- (20-1) monoclinic Lu8Y7FeO32 surface [Cm, no. 8]: r2SCAN surface energy per unit area 1.08 J m⁻²
- Pt8Cd [I4/mmm], (100) surface: r2SCAN surface energy per unit area 1.82 J m⁻²
- (11-23) rhombohedral Al3VZr2 surface [R-3m, no. 166]: PBEsol surface energy per unit area 1.96 J m⁻²
- (11-20) hexagonal CoW surface [P63/mmc, no. 194], NM calculation: PBEsol surface energy per unit area 3.53 J m⁻²